[r²SCAN] a-Si3N4 with NH2 and NH (reconstructed) + 3.4 HCl nm⁻², recoil ejection of SiCl(NH2) from the surface, SiCl(NH2) launched as a whole along the outward normal, its Si having 2 bonds to surface N and lying 1.89 Å below the outermost atom, 1.16 nm² surface cell, T = 0 K (remark: a learned potential made the glass): mean Bader charge on the bonded N neighbors before the kick = -2.15 e